First-principles data

1. OsAlO4 [P-42_1m]: r2SCAN meta-GGA density 7.86 g/cm³, energy above competing phases -2 meV/atom, cohesive energy 5.86 eV/atom
2. MgDy2S4 [Pbam]: r2SCAN meta-GGA density 5.31 g/cm³, energy above competing phases 53 meV/atom [lab value: MgDy2S4 (MnY2S4 type, Cmc21): density = 5.26 g/cm³ (X-ray)]